Simulation summary

BLYP run on Sn3HfO8 in Pmmm (remark: doubtful: it includes the strain energy of another functional's geometry) finished: formation energy = -1.96 eV per atom
PBE run on PdCoSi2 in P4/mmm finished: formation energy = -0.30 eV per atom